DFT results

Si3GeS8 (I-42m)
functional: rVV10
heat of formation: -0.63 eV atom⁻¹

Ag$_2$MnSbS$_4$ (I$\bar{4}$2m, tetragonal)
functional: r²SCAN
net magnetization: 0.51 μ_B/atom

Ga$_2$NSb (Pmc2$_1$, orthorhombic), uniaxial [100] strain of -1.2%
functional: r2SCAN+SOC
calculated energy band gap: 0.00 eV

Al$_3$AsSb$_2$ (P$\bar{3}$m1, trigonal)
functional: PET-MAD-S 1.6 (machine-learned potential)
polycrystalline shear modulus in the Voigt-Reuss-Hill approximation: 32.27 GPa
VRH-averaged elastic modulus E: 84.17 GPa
elastic stiffness c11: 110.7 GPa
elastic stiffness c12: 47.65 GPa
elastic stiffness c13: 54.88 GPa
elastic stiffness c33: 107.9 GPa

BaSr2Cd2O5 (C2/m)
functional: HISS+SOC
calculated minimum direct band gap: 4.081 eV

ordered Mg$_{0.5}$Cd$_{0.25}$Zn$_{0.25}$Te (Pmm2, orthorhombic), +2.25% [010]/[100] shear strain
functional: r²SCAN
average nearest-neighbor distance: 2.732 angstrom
shortest Te–neighbor distance in the first coordination shell: 2.662 angstrom
maximum distance from Te to its first-shell neighbors: 2.844 angstrom

In$_2$Ga$_2$Al$_3$Sb$_7$ (R3m, rhombohedral)
functional: PBEsol
heat of formation: -0.09 eV atom⁻¹

HfNb$_2$WO$_{10}$ (P4mm, tetragonal)
functional: HSE06
heat of formation: -2.67 eV atom⁻¹

ordered In$_{0.25}$Ga$_{0.5}$Al$_{0.25}$As (Amm2, orthorhombic)
functional: HSE06
cell volume per atom: 24.3 Å^3/atom

Ti$_3$Cu$_2$Al$_3$ (P3m1, trigonal)
functional: PBEsol
polycrystalline shear wave velocity: 3.288 km/s
Debye temperature (elastic): 439.9 K

MnPdNi$_2$ (C2/m, monoclinic)
functional: HSE03
remark: doubtful: it relaxed to a cell whose proportions differ from the given one's by over 8%
net magnetization: 1.51 μ_B/atom

ScRhCuZn (F$\bar{4}$3m, cubic)
functional: HSE06
heat of formation: -0.58 eV atom⁻¹

NbPdGe (P6$_3$mc, hexagonal), lattice parameters set to HfPdGe values
functional: r²SCAN
average nearest-neighbor distance: 2.631 angstrom
average distance from the Nb site to its 14 nearest neighbors: 3.029 angstrom

HfPtNiZn (F$\bar{4}$3m, cubic)
functional: HSE12+SOC
calculated energy band gap: 0.00 eV

Ba2LaNdN2 (P4mm)
functional: PBEsol
density: 5.136 g cm⁻³
average nearest-neighbor distance: 2.833 angstrom
average distance from La to its 4 nearest neighbors: 2.447 angstrom
average distance from Nd to its 4 nearest neighbors: 2.290 angstrom

MgScMn$_2$Al (I$\bar{4}$m2, tetragonal)
functional: PBEsol
D(E) averaged from about 0.4 eV below to about 0.4 eV above E$_F$: 0.890 states/eV per atom
electron spin polarization in an energy window around E$_F$: 17.16 %
max. Γ phonon freq. (computed cell): 386.8 cm^-1
largest single-site spin moment (m$_{max}$): 1.008 μB

Ca$_2$HfVSb$_4$ (P2/m, monoclinic), lattice parameters set to Ca$_2$HfZrSb$_4$ values
functional: r²SCAN
net magnetization: 0.22 μ_B/atom

InB$_3$N$_4$ (Cm, monoclinic), ε$_{biax}$ = +1% in the (001) plane
functional: PBEsol on HSE06 bands + spin-orbit coupling
directionally averaged electron mobility at room temperature: 120.1 cm² V⁻¹ s⁻¹
electron mobility at room temperature averaged over directions in the strained plane: 93.12 cm² V⁻¹ s⁻¹
electron mobility μ$_e$ normal to the strain plane at room temperature: 174.1 cm² V⁻¹ s⁻¹
μ$_p$ at room temperature (isotropic average): 14.06 cm² V⁻¹ s⁻¹
hole mobility at room temperature averaged over directions in the strained plane: 19.26 cm² V⁻¹ s⁻¹
component of the hole mobility tensor normal to the strained plane at room temperature: 3.655 cm² V⁻¹ s⁻¹

CaLaMg$_4$ (Imm2, orthorhombic), lattice parameters set to CaLaIn$_4$ values
functional: r²SCAN
remark: without LO-TO splitting
ω$_{max}$(Γ): 282 cm^-1

Nb$_4$Mn (I4/m, tetragonal), ε$_{biax}$ = +1% in the (001) plane
functional: AM05
calculated energy band gap: 0.00 eV

MoBiAs (Cmc2$_1$, orthorhombic)
functional: HISS
cell volume per atom: 20.1 Å^3/atom

Co$_6$ZnGaSn$_4$ (P6/mmm, hexagonal), lattice parameters set to Co$_6$ZnGaGe$_4$ values
functional: PBEsol
frequency of the lowest Γ-point optical mode (negative values denote imaginary frequencies): -30.48 cm^-1

FrRbK2OBr2 (I4mm), on the lattice of FrRbK2OI2
functional: r2SCAN+D3(BJ)-ATM
frequency of the lowest Γ-point optical mode (negative values denote imaginary frequencies): 33.30 cm^-1
average ε$_∞$: 2.601
isotropically averaged refractive index n(λ → ∞): 1.613

CdAl4P4Te (R3m), +2% uniaxial strain along [11-20]
functional: SevenNet-0 (machine-learned potential)
strain-induced change in total energy: 2.167 meV atom⁻¹
uniaxial stress (tension positive): 1.528 GPa